First-principles data

| compound | space group | method | Y RMS displacement per axis at 0 K [Å] | Mo RMS displacement per axis at 0 K [Å] | B RMS displacement per axis at 0 K [Å] |
|---|---|---|---|---|---|
| MoYB4 | Pbam | DFT-r2SCAN | 0.032 | 0.028 | 0.053 |